Simulation summary

According to rev-vdW-DF2, the band of the antisymmetric Mo-Cl stretch of Cl bonded to Mo (the higher in wavenumber of 2 such; one mode per cell) at the reacting site after the step O-MoCl4* + SiH4 → O-MoHCl3* + SiH3Cl (earlier: MoCl5 binds at O-H and loses Cl as HCl) on α-cristobalite SiO2(101) with 4.9 single silanols per nm² (1.6 nm² cell) (remark: the product may have lower forms) has a ⟨d⟩ of the stretching bonds of 2.285 Å.